Task: estimate the r²SCAN-D4//ωB97X-D3(BJ) result for the gas-phase dissociative electron attachment e⁻ + IrCp(py) → Ir(py) + Cp⁻ (py: pyridine) (remark: not checked against measurements).
Answer: reaction threshold energy from thermochemistry at 0 K 3.17 eV

Task: estimate the LAK with a full core hole on r²SCAN geometries result for an O atom (of a hydroxyl; neighbours Ga at 1.86 Å (which has 4 O), Zn at 1.91 Å (4 O); H at 1.005 Å; 1.0 Å from the defect) at interstitial H (charge +1; as a hydroxyl; nearest metals Zn at 2.4 Å, Ga at 2.5 Å, Zn at 2.6 Å, Zn at 2.8 Å and Zn at 2.9 Å) in a-InGaZnO (In:Ga:Zn = 1:3:6) (1 eV broadening, energies calibrated against the measured ZnO peak) (remark: such values missed their lab check; a learned potential made the glass).
Answer: oxygen K-edge photoabsorption onset (defined by σ reaching 0.25 Mb) 533.92 eV, normalized first moment of the O K-edge XAS spectrum over 528–548 eV 539.88 eV, O K-edge XANES peak energy (peak 1 of 3) 535.7 eV, energy of the 2nd of 3 peaks in the O K-edge XANES 539.4 eV and O K-edge photoabsorption peak location (no. 3 of 3) 546.7 eV